Simulation summary

## clean Si(001)-2×1 (4-dimer supercell), neutral Ga atom on Si's site, cell cross-section 1.18 nm² parallel to the surface
r²SCAN+rVV10 results
remark: this method missed its lab check; includes a rearrangement of the surface; may include the trapping of the dopant's carrier
E(layer 2) − E(layer 9): -0.54 eV

## clean As-terminated Si(001)-(2×1), neutral Al atom on Si's site, cell cross-section 2.36 nm² parallel to the surface
rev-vdW-DF2//r²SCAN+rVV10 results
remark: r2SCAN+rVV10 missed its lab check
E(layer 2) − E(layer 9): -0.58 eV
segregation energy to the 3rd atomic layer from the 9th, between the dimer rows (negative = energetically favored): -0.31 eV
fourth-layer segregation energy between the dimer rows, referenced to the ninth layer, negative if favourable: -0.15 eV
E_seg, 9th → 4th layer, under a dimer row (negative if favorable): 0.19 eV
E(layer 6) − E(layer 9): -0.01 eV

## clean As-terminated Si(001)-(2×1), neutral Ga atom on Si's site, cell cross-section 2.36 nm² parallel to the surface
RPBE//r²SCAN+rVV10 results
remark: r2SCAN+rVV10 missed its lab check
E(layer 2) − E(layer 9): -0.39 eV
segregation energy to the 3rd atomic layer from the 9th, between the dimer rows (negative = energetically favored): -0.22 eV
fourth-layer segregation energy between the dimer rows, referenced to the ninth layer, negative if favourable: -0.12 eV
E_seg, 9th → 4th layer, under a dimer row (negative if favorable): 0.14 eV
E(layer 6) − E(layer 9): -0.02 eV